{"compound": "C", "space_group": "Fd-3m", "system": "Ge on C's site next to S on C's site, charge -1, spin 1/2, about Cs symmetry, nucleus: C with 4 C at 1.53 to 1.59 Å, 4.56 Å from the atom with the most spin", "method": "HSE", "isotropic HFCC for ¹³C [MHz]": 55.5, "¹³C anisotropic hyperfine parameter b (A∥ = a + 2b) [MHz]": -0.33, "atomic spin population (Voronoi partitioning) [electrons]": 0.019, "PAW-sphere s spin population of the atom [electrons]": 0.007}